Computed values

PBEsol0 run on scheelite-type NaReO4, constrained to the AgReO4 lattice finished: calculated band gap = 6.0 eV
DFT (LDA) run on TiN (titanium nitride), biaxially strained by +3.6% in the (001) plane finished: calculated band gap = 0.0 eV; vs experiment: unstrained TiN (rock-salt (B1), Fm-3m): band gap 0 eV (a metal, no gap)
DFT (LDA) run on Cr3B4 (chromium boride) (Immm), biaxially strained by +2% in the (001) plane finished: calculated band gap = 0.0 eV; vs experiment: unstrained Cr3B4 (Immm): band gap 0 eV (metallic, no gap)
DFT (r2SCAN) run on MnFe2Co intermetallic (P3m1) finished: calculated band gap = 0.0 eV
HSEsol run on Zn3S2Te (P3m1), biaxially strained by +2% in the (0001) plane finished: calculated band gap = 1.3 eV
AM05 run on MgCd2SSe2 (Imm2), biaxially strained by -3.6% in the (001) plane finished: calculated band gap = 1.2 eV
hybrid DFT (HSE06) run on In3NP2 (P3m1) finished: calculated band gap = 0.0 eV
hybrid DFT (HSE06) run on PbZrO3 (lead zirconium oxide) (P4mm), constrained to the PbTiO3 lattice finished: calculated band gap = 3.1 eV